DFT results

We ran r2SCAN-D4//PBE0-D3(BJ) on the gas-phase reaction OsCp2 → OsCp + Cp (remark: not checked against measurements) and found that its bond dissociation enthalpy, ΔH_298 is 624.7 kJ/mol.

When the gas-phase reaction WBr3 → WBr2 + Br is calculated with CCSD(T)//PBE0-D3(BJ) (remark: a ground state's spin is unsure), the bond dissociation enthalpy, ΔH_298 is 361.2 kJ/mol.

When the gas-phase reaction Zr(SiCl3)Cl3 → ZrCl3 + SiCl3 is calculated with PBE0-D3(BJ) (remark: not checked against measurements), the bond dissociation enthalpy, ΔH_298 is 232.5 kJ/mol and the entropy change of the reaction at 298 K and 1 bar is 176 J/(mol K).

We ran r2SCAN-D4//PBE0-D3(BJ) on the gas-phase reaction B(OiPr)3 → B(OiPr)2 + OiPr (remark: not checked against measurements) and found that its bond dissociation enthalpy, ΔH_298 is 533.0 kJ/mol.